Calculations on the Ni interstitial in orthorhombic titanium monosilicide (Pnma) with r2SCAN (remark: not checked against measurements) yield a solution energy (against bulk Ni) of 1.42 eV.
With r2SCAN, we obtain for the P interstitial in orthorhombic molybdenum mononitride (Pnma) (most stable configuration, P on the site of a displaced N atom, 6 Mo and 7 N neighboring P, host N left off lattice positions, P from PH3 with H2 evolution) (remark: not checked against measurements; the defect's cell may have distorted, which slightly raises its energy; the small cell strains the interstitial, raising its energy) a solution energy (without zero-point energy) of 4.57 eV and a solution energy (with zero-point energy) of 4.41 eV.
With PBEsol on r²SCAN geometries, we obtain for Ti-site Fe in tetragonal dititanium nitride (P4_2/mnm) (remark: not checked against measurements) a solution energy (against bulk Fe and bulk Ti) of 2.16 eV.
With PBEsol on r²SCAN geometries, we obtain for an extra Ni atom in amorphous SiOₓ with x = 1.5 (charge +1, Fermi level at mid-gap, mean over cells' lowest sites) (remark: not checked against measurements; the glass is a bond-switching model; this method may prefer other sites) a solution energy (against bulk Ni) of 2.83 eV and a solution energy (against a free Ni atom) of -2.63 eV.
With PBEsol on rescaled r²SCAN geometries, we obtain for C bound to the Ta vacancy in tetragonal Ta4N5 (I4/m) (C neighboring 1 N, matrix N moved off the regular sites, counting the energy to form the vacancy, diamond as C source, removed Ta sent to its elemental reservoir) (remark: not checked against measurements; a site further from the vacancy may bind it more) a solution energy (without zero-point energy) of 6.04 eV.
With r2SCAN, we obtain for Y on Pd's site in Pd2Si (P-62m) (the lowest of the inequivalent sites, rich limits set by the pure elements or spontaneous vacancies, ignoring other compounds) (remark: not checked against measurements) a solution energy (Pd-rich, Y from bulk Y) of -0.56 eV and a solution energy (Si-rich, Y from bulk Y) of -1.60 eV.
With r2SCAN, we obtain for Pt_i in amorphous Ta50N32O18 (seeded in the largest open-volume sites and relaxed, site-averaged) (remark: not checked against measurements; a learned potential made the glass; the glass settled further at some sites) a solution energy (against bulk Pt) of 0.17 eV.
With r2SCAN, we obtain for the N interstitial in cubic trimolybdenum silicide (Pm-3n) (most favorable position, N surrounded by 1 Si and 2 Mo atoms, supplied by NH3 decomposition with H2 evolution) (remark: not checked against measurements) a solution energy (without zero-point energy) of 3.35 eV and a solution energy (with zero-point energy) of 2.94 eV.
With r2SCAN, we obtain for Ar bound to the Si vacancy in orthorhombic rhodium silicide (Pnma) (Ar adjacent to 6 Rh and 4 Si, E_f(vacancy) included, reference states: Ar gas for the solute, pure Si for the removed atom) (remark: not checked against measurements) a solution energy (without zero-point energy) of 7.48 eV and a solution energy (with zero-point energy) of 7.52 eV.
Calculations on an extra Mn atom in amorphous HfO2 (charge +4, Fermi level at mid-gap, mean over cells' lowest sites) with HSE06 on r²SCAN geometries (remark: not checked against measurements; a learned potential made the glass; the glass settled further in some cells) yield a solution energy (against a free Mn atom) of -1.14 eV.
Calculations on Ir_i in amorphous Y2Si2O7 (+3 charge state, Fermi level at the middle of the gap, averaged over supercells using the most stable site in each) with PBEsol on r²SCAN geometries (remark: not checked against measurements; a learned potential made the glass; the glass settled further in some cells) yield a solution energy (against bulk Ir) of 4.95 eV and a solution energy (against a free Ir atom) of -3.42 eV.
Calculations on Mo on Ni's site in NiSi2 (Fm-3m) (rich limits set by the pure elements or spontaneous vacancies, ignoring other compounds) with r2SCAN (remark: not checked against measurements) yield a solution energy (Ni-rich, Mo from bulk Mo) of 0.86 eV and a solution energy (Si-rich, Mo from bulk Mo) of 0.52 eV.